Calculated properties

1. PrNi2Sn2 [I4/mmm]: r2SCAN states at the Fermi level per eV per atom of its element (Pr 5d) 0.88, states at the Fermi level per eV per atom of its element (Ni 3d) 0.78, states at the Fermi level per eV per atom of its element (Sn 5s) 0.045, states at the Fermi level per eV per atom of its element (Sn 5p) 0.35
2. RbHg₂F [Cmcm]: r2SCAN+rVV10 volume 28 Å³ per atom
3. Ti₆VNi₅ [P2/m]: r2SCAN plasma frequency 2.89 eV, rms Fermi velocity 2.33 ×10⁵ m/s, resistivity times mean free path 15.6 ×10⁻¹⁶ Ω m², lowest plasma frequency 2.19 eV, highest plasma frequency 3.22 eV, resistivity times mean free path along best axis 13.3 ×10⁻¹⁶ Ω m²
4. DyFeSi [P4/nmm]: r2SCAN states at the Fermi level 0.81 per eV per atom
5. Mg₅AgIn₆ [Immm]: r2SCAN nearest neighbours (Mg–In) 3.07 Å, nearest neighbours (Mg–Ag) 3.08 Å
6. C14H9F3N3 [P-1]: HSE06 calculated least direct gap 1.61 eV
7. ZnMn2(PO4)2·H2O [P21/c]: r2SCAN+U calculated band gap 3.7 eV
8. WFeNi₂ [I4/mmm]: r2SCAN mean Bader charge (W) 0.59 e, mean Bader charge (Fe) 0.18 e, mean Bader charge (Ni) -0.39 e
9. In4Te3Se [P2/c]: r2SCAN+rVV10 elastic constant (C11) 70.2 GPa, elastic constant (C12) 41.6 GPa, elastic constant (C13) 42.0 GPa, elastic constant (C22) 72.3 GPa, elastic constant (C23) 43.9 GPa, elastic constant (C33) 70.1 GPa
10. La2Pd3CuSi4 [P-4m2]: r2SCAN resistivity times mean free path along worst axis 22.7 ×10⁻¹⁶ Ω m²
11. Cs₆OTe₂ [Fm-3m]: r2SCAN+rVV10 shifted to the HSE06 gap direct absorption at 589 nm 0.00 per μm, efficiency of an ideal solar cell 0.5 μm thick by direct absorption 5.9 %
12. Zr7Ag [Fm-3m]: r2SCAN absorption of a small sphere in water (400 to 700 nm) 17 μm²/μm³, absorption of a small sphere in water (700 to 1350 nm) 3.5 μm²/μm³